At the harmonic transition-state theory on rev-vdW-DF2 level, O2(ads) → 2 O(ads) on Rh(111) with 4.0 preadsorbed Cl atoms per nm² (1.01 nm² cell) (remark: this method missed its lab check on clean surfaces' barriers; any barrier to entering the layer is left out) shows a log10(reaction probability per collision from the gas) at 300 °C, site blocking by the layer ignored of 0.0.
At the harmonic transition-state theory on rev-vdW-DF2 level, HCOOH(ads) → HCOO(ads) + H(ads) on Mo(110) at a Br precoverage of 5.3 nm⁻² (1.12 nm² cell) (remark: this method missed its lab check on clean surfaces' barriers; the layer rearranges into a higher form than its reference, and a lower one may exist; any barrier to entering the layer is left out) shows a log10(reaction probability per collision from the gas) at 300 °C, site blocking by the layer ignored of 0.0.
At the harmonic transition-state theory on r²SCAN+rVV10//rev-vdW-DF2 level, the bond-breaking step HCOOH* → CHOH* + oxygen adatom on ruthenium (0001) with a preadsorbed CO density of 9.8 nm⁻² (1.02 nm² cell) (remark: the same calculation in rev-vdW-DF2 missed its lab check on clean surfaces' barriers; any barrier to entering the layer is left out) shows a log10(reaction probability per collision from the gas) at 300 °C, site blocking by the layer ignored of -6.2.
At the harmonic transition-state theory on r²SCAN+rVV10//rev-vdW-DF2 level, the reaction C2H2* → 2 CH* on Ir(111) precovered with 7.8 CH per nm² (1.03 nm² cell) (remark: the same calculation in rev-vdW-DF2 missed its lab check on clean surfaces' barriers; the barrier may be too high, as the path starts above the reactants' lowest state; any barrier to entering the layer is left out) shows a log10(reaction probability per collision from the gas) at 300 °C, site blocking by the layer ignored of 0.0.